Calculated properties

[r2SCAN+rVV10] clean anatase TiO₂(101) surface, surface O atom (bonded to 3 Ti, and to Hf of the adsorbate; 0.8 Å below the adsorbate-free surface's top heavy atom) beside intact adsorbed HfCl4, coverage 0.86 per nm²: shortest bond length O-Ti = 1.96 Å, longest bond length O-Ti = 2.03 Å, bond length O-Hf (to the adsorbate) = 2.81 Å